Within WC, tetragonal ScMn2Ga4 (I4/mmm) is found to have a mean density of states in a window of roughly ±0.2 eV centred on EF of 0.624 states/eV per atom, a degree of spin polarisation around EF of -1.35 % and a maximum local spin moment of 2.425 μ_B.